1. AgNi₂Mg₃La₃(112̄0) slab in P6̄2m, treated as non-magnetic: r²SCAN surface energy per unit area 0.9 J/m2
2. Ruddlesden-Popper dibarium stannate: HSE06 calculated E_g 4.5 eV
3. 3C-SiC:NV⁻ (side C, strain ε = (+1%, +2%, −1%)): r2SCAN energies of spin-polarised determinants singlet–triplet splitting E(singlet) − E(triplet) 0.060 eV
4. YSiAs₂F₁₃ in P1: r²SCAN E_form -3.1 eV atom⁻¹
5. Pt₂Rb(100) slab in Fd3̄m: PBE vacuum work function 3.0 eV
6. SnS containing 10^19.95 Na atoms/cm³, grown at 375 °C and anion richness 1 (0 = anion-poor, 1 = anion-rich): VASP (PBEsol with hybrid band edges) (remark: in holes, at the solubility limit) log10 of the doping limit per cubic centimeter 19.94
7. Ni₂B (dinickel boride) in I4/mcm, (101) face, treated as non-magnetic: PBE vacuum work function 4.9 eV
8. TlAlO2 in I-42d: HSE06 calculated E_g^dir 3.71 eV, mass density 7.15 g/cm3, energy above the lowest-energy combination of other phases 15 meV per atom
9. SnPbSrF₆ in P4/nmm: r2SCAN+rVV10 mass density 6.17 g/cm3, energy above the lowest-energy combination of other phases 5 meV per atom, cohesive energy (E_coh) 4.65 eV atom⁻¹
10. Zn ZIF with Br at position 2 and Cl at 4 and 5: PBE perturbation theory with r2SCAN-D4 force constants static dielectric constant ε_s 2.57
11. La₂PBr₂ in P3̄m1: vdW-DF3-opt2 mean atomic volume 31 Å^3/atom
12. GaP containing 10^19.85 Zn atoms/cm³, grown at 1000 °C and anion richness 0.55 (0 = anion-poor, 1 = anion-rich): VASP (PBEsol with hybrid band edges) log₁₀ of the hole density in cm⁻³ 19.47, acceptor energy level 0.0451 eV, supersaturation of the dopant -0.0509 eV
13. Pd₂B₂O(100) slab in I4/mmm: PBE vacuum work function 4.1 eV
14. TaCdF₇ in Imma: HSE06 calculated E_g 6.6 eV
15. LaBaNa₃O₄ in P2₁/m: r²SCAN E_form -2.3 eV atom⁻¹
16. UV2Si2C in P4/mmm: r²SCAN mean atomic volume 14 Å^3/atom
17. LaAl3C3 in R3m: r²SCAN magnetization M 0.0 μB/atom
18. Mo₂Ta₃C₄(101̄7) slab in R3̄m: r2SCAN+rVV10 vacuum work function 3.7 eV
19. ZnTe containing 10^16.15 As atoms/cm³, grown at 550 °C and anion richness 0.5 (0 = anion-poor, 1 = anion-rich): HSE (33% exact exchange) defect and phase energies in mass action supersaturation of the dopant -0.645 eV
20. Ba₅Si₃(001) slab in I4/mcm: r2SCAN+rVV10 surface energy per unit area 0.6 J/m2
21. RbGe₂F₅ in Ima2: HSE06 calculated E_g 5.0 eV
22. SiGe grown at 600 °C with 45% Ge and Ga doping of 10^15.1 cm⁻³: VASP (PBEsol) log₁₀ of the hole density in cm⁻³ 17.95, acceptor energy level 0.0235 eV, supersaturation of the dopant -1.13 eV
23. PtPd₂Rb₂(001) slab in C2/m: r²SCAN surface energy per unit area 0.1 J/m2
24. VTiN₂ in R3̄m, treated as non-magnetic: r²SCAN calculated E_g 0.0 eV
25. Pt₂SrBa₂(101̄1) slab in R3̄: r²SCAN surface energy per unit area 0.4 J/m2
26. NiPrAs₂ in I4̄m2: r²SCAN E_form -1.0 eV atom⁻¹
27. LiSi₂As₃ in Cc: the study of doping limits (r2SCAN, against HSE06's band edges) n-type doping limit below the CBM -0.09 eV, p-type doping limit above the VBM -0.03 eV
28. GaAs grown in a hydrogen ambient (10^−4 bar, 1000 °C, anion share 0.4) with Mg at a doping level of 10^18.1 cm⁻³ and given a post-growth anneal at 600 °C: our DFT code (r2SCAN) log₁₀ of the hole density in cm⁻³ 18.07, log₁₀(compensating charge density/cm⁻³) 12.66, supersaturation of the dopant -0.740 eV
29. 6 nm layer of Al₆Ga₁₆In₁₄N₃₆:Ba: VASP (HSE06 on PBE+U geometries) defect level above the VBM 1.136 eV, nonradiative electron capture barrier 0.130 eV, log10 of the nonradiative SRH lifetime -8.33 s, log₁₀ of the internal quantum efficiency η_i at J = 10 A/cm² -0.265 %
30. TlBiAs₂O₈ in I4̄: r2SCAN+rVV10 mass density 7.93 g/cm3, energy above the lowest-energy combination of other phases 3 meV per atom, cohesive energy (E_coh) 4.16 eV atom⁻¹
31. MoMgB₄ in P6/mmm: r²SCAN E_form -0.3 eV atom⁻¹
32. Zr3N4 in P2/c: r²SCAN mass density 5.72 g/cm3, energy above the lowest-energy combination of other phases 101 meV per atom, cohesive energy (E_coh) 6.88 eV atom⁻¹ [expt.: Zr3N4 (cubic (c-Zr3N4), I-43d): density 7.15 g/cm³]